Formula; Case; Method; Remark; Result
reaction SiN(CH3)2* + H* → HN(CH3)2* + Si* on Si-terminated MnP-type RhSi(011) (axes b < a < c); -; harmonic transition-state theory on RPBE//rev-vdW-DF2; only an estimate, as no saddle converged; "common logarithm of the rate constant of the forward reaction in s⁻¹ per site, at 200 °C and unit coverages 7.0; common logarithm of the rate constant of the forward reaction in s⁻¹ per site, at 300 °C and unit coverages 8.1; common logarithm of the rate constant of the forward reaction in s⁻¹ per site, at 400 °C and unit coverages 8.9; log10 of the backward rate constant in site⁻¹ s⁻¹ at 300 °C and unit coverages 4.0"
the reaction CH3* → CH2* + H* on Si-terminated Mo3Si(110); -; harmonic transition-state theory on optB88-vdW//rev-vdW-DF2; the same calculation in rev-vdW-DF2 missed its lab check on barriers; "log10 of the forward rate constant in s⁻¹ at 200 °C 3.0; log10 of the forward rate constant in s⁻¹ at 300 °C 4.5; log10 of the forward rate constant in s⁻¹ at 400 °C 5.6; log10 of the backward rate constant in site⁻¹ s⁻¹ at 300 °C and unit coverages 11.3"
the reaction TiCl4* + SiH3* → TiCl3* + SiH3Cl* on Si-terminated C54-TiSi2(111); -; harmonic transition-state theory on RPBE//rev-vdW-DF2; further bonds break past the saddle; "common logarithm of the rate constant of the forward reaction in s⁻¹ per site, at 200 °C and unit coverages 8.9; common logarithm of the rate constant of the forward reaction in s⁻¹ per site, at 300 °C and unit coverages 9.4; common logarithm of the rate constant of the forward reaction in s⁻¹ per site, at 400 °C and unit coverages 9.8"
Br atom transfer from adsorbed Al(CH₃)₂Br to the Al-terminated Al₃Ta(110) surface, leaving Al(CH₃)₂*; -; harmonic transition-state theory on RPBE//rev-vdW-DF2; -; "log10 of the forward rate constant in s⁻¹ at 200 °C 8.3; log10 of the forward rate constant in s⁻¹ at 300 °C 9.0; log10 of the forward rate constant in s⁻¹ at 400 °C 9.5; log10 of the backward rate constant in site⁻¹ s⁻¹ at 300 °C and unit coverages 10.1; log10 of the probability of reaction per surface impingement from the gas at 300 °C -3.9"
the reaction cyclo[CH(SiCl2)CHCHCHCH]* → cyclo[CH(SiCl)CHCHCHCH]* + Cl* on Si-terminated TaSi2(10-12); -; harmonic transition-state theory on optB88-vdW//rev-vdW-DF2; the same calculation in rev-vdW-DF2 missed its lab check on barriers; "log10 of the forward rate constant in s⁻¹ at 200 °C 9.5; log10 of the forward rate constant in s⁻¹ at 300 °C 10.2; log10 of the forward rate constant in s⁻¹ at 400 °C 10.6; log10 of the backward rate constant in site⁻¹ s⁻¹ at 300 °C and unit coverages 8.8"
the reaction AlH(CH3)Cl* → Al(CH3)Cl* + H* on Al/Ni-terminated NiAl(110); -; harmonic transition-state theory on r2SCAN+rVV10//rev-vdW-DF2; the same calculation in rev-vdW-DF2 missed its lab check on barriers; "log10 of the forward rate constant in s⁻¹ at 200 °C 12.7; log10 of the forward rate constant in s⁻¹ at 300 °C 12.8; log10 of the forward rate constant in s⁻¹ at 400 °C 12.9; log10 of the backward rate constant in site⁻¹ s⁻¹ at 300 °C and unit coverages 11.3; log10 of the probability of reaction per surface impingement from the gas at 300 °C 0.0"
bond scission of adsorbed CH₃N that gives CH₃* and N* on copper (111); -; harmonic transition-state theory on RPBE//rev-vdW-DF2; -; "log10 of the forward rate constant in s⁻¹ at 200 °C -9.4; log10 of the forward rate constant in s⁻¹ at 300 °C -5.4; log10 of the forward rate constant in s⁻¹ at 400 °C -2.6; log10 of the backward rate constant in site⁻¹ s⁻¹ at 300 °C and unit coverages 7.3"
elementary step Al(CH₃)₂Cl₂* + ScCl₂* → Al(CH₃)Cl₂* + Sc(CH₃)Cl₂* on Al/Sc-terminated Al₃Sc(111); -; harmonic transition-state theory on RPBE//rev-vdW-DF2; "the saddle is only one stage's, and another may be higher; DFT didn't follow the whole path"; "common logarithm of the rate constant of the forward reaction in s⁻¹ per site, at 200 °C and unit coverages 3.9; common logarithm of the rate constant of the forward reaction in s⁻¹ per site, at 300 °C and unit coverages 5.6; common logarithm of the rate constant of the forward reaction in s⁻¹ per site, at 400 °C and unit coverages 6.7; log10 of the backward rate constant in site⁻¹ s⁻¹ at 300 °C and unit coverages 4.4"
decomposition of adsorbed MoO(OH) to adsorbed MoO and adsorbed OH on the Mo(111) surface; -; harmonic transition-state theory on rev-vdW-DF2; "this method missed its lab check on barriers; no saddle was found on the path"; "log10 of the forward rate constant in s⁻¹ at 200 °C 7.6; log10 of the forward rate constant in s⁻¹ at 300 °C 8.9; log10 of the forward rate constant in s⁻¹ at 400 °C 9.9; log10 of the backward rate constant in site⁻¹ s⁻¹ at 300 °C and unit coverages 11.7"
the reaction Ru(acac)* → Ru* + acac* on Ru(10-11); acac: acetylacetonate; harmonic transition-state theory on r2SCAN+rVV10//rev-vdW-DF2; "the same calculation in rev-vdW-DF2 missed its lab check on barriers; close to its periodic image, so may depend on the cell's size; the barrier may be too low, as DFT didn't follow the whole path"; "log10 of the forward rate constant in s⁻¹ at 200 °C 5.3; log10 of the forward rate constant in s⁻¹ at 300 °C 6.5; log10 of the forward rate constant in s⁻¹ at 400 °C 7.4"
the reaction cyclo[CH2CH2CH2CH2CH]* → cyclo[CH2CH2CH2CHCH]* + H* on Ni/Si-terminated NiSi(010) (axes b < a < c); -; harmonic transition-state theory on RPBE//rev-vdW-DF2; -; "log10 of the forward rate constant in s⁻¹ at 200 °C 2.5; log10 of the forward rate constant in s⁻¹ at 300 °C 4.3; log10 of the forward rate constant in s⁻¹ at 400 °C 5.6; log10 of the backward rate constant in site⁻¹ s⁻¹ at 300 °C and unit coverages 1.9"
CH₂CCC* fragmentation step giving CH₂C* + C2* on a CoSi(100) slab with an Co/Si mixed termination; -; harmonic transition-state theory on rev-vdW-DF2; this method missed its lab check on barriers; "log10 of the forward rate constant in s⁻¹ at 200 °C 0.8; log10 of the forward rate constant in s⁻¹ at 300 °C 3.0; log10 of the forward rate constant in s⁻¹ at 400 °C 4.5; log10 of the backward rate constant in site⁻¹ s⁻¹ at 300 °C and unit coverages 8.3"
CH₃C(O)NC* + O* -> CH₂C(O)NC* + OH* on Ni (111); -; harmonic transition-state theory on RPBE//rev-vdW-DF2; -; "common logarithm of the rate constant of the forward reaction in s⁻¹ per site, at 200 °C and unit coverages -2.5; common logarithm of the rate constant of the forward reaction in s⁻¹ per site, at 300 °C and unit coverages 0.1; common logarithm of the rate constant of the forward reaction in s⁻¹ per site, at 400 °C and unit coverages 1.9; log10 of the backward rate constant in site⁻¹ s⁻¹ at 300 °C and unit coverages 13.0"
Rh–ligand bond scission in Rh(CH₃C(O)CHC(CH₂)O)(acac)* yielding Rh(acac)* + CH₃C(O)CHC(CH₂)O* on Rh(111); acac: acetylacetonate; harmonic transition-state theory on RPBE//rev-vdW-DF2; DFT didn't follow the whole path; "log10 of the forward rate constant in s⁻¹ at 200 °C 2.7; log10 of the forward rate constant in s⁻¹ at 300 °C 4.6; log10 of the forward rate constant in s⁻¹ at 400 °C 6.0; log10 of the backward rate constant in site⁻¹ s⁻¹ at 300 °C and unit coverages 4.6"
the reaction iPr-dad* → CH3CH(CH3)NCHCHNC(CH3)CH3* + H* on Al/Co-terminated CoAl(110); iPr-dad: 1,4-diisopropyl-1,4-diazabutadiene; harmonic transition-state theory on RPBE//rev-vdW-DF2; -; "log10 of the forward rate constant in s⁻¹ at 200 °C 5.2; log10 of the forward rate constant in s⁻¹ at 300 °C 6.5; log10 of the forward rate constant in s⁻¹ at 400 °C 7.4; log10 of the backward rate constant in site⁻¹ s⁻¹ at 300 °C and unit coverages 5.8; log10 of the probability of reaction per surface impingement from the gas at 300 °C -5.7"
decomposition of CH₃N* to CH₃* + N* on the Mo/N-terminated (001) surface of β-Mo₂N; -; harmonic transition-state theory on r2SCAN+rVV10//rev-vdW-DF2; the same calculation in rev-vdW-DF2 missed its lab check on barriers; "log10 of the forward rate constant in s⁻¹ at 200 °C 2.4; log10 of the forward rate constant in s⁻¹ at 300 °C 4.2; log10 of the forward rate constant in s⁻¹ at 400 °C 5.5; log10 of the backward rate constant in site⁻¹ s⁻¹ at 300 °C and unit coverages -0.2"